First-principles data

formula & symmetry & case & method & specific surface energy [J m⁻²] \\
\hline
ScTa4Fe5 (110) surface & P4/mmm, No. 123 & 4.3 Å thick layer & DFT-PBEsol & 2.4 \\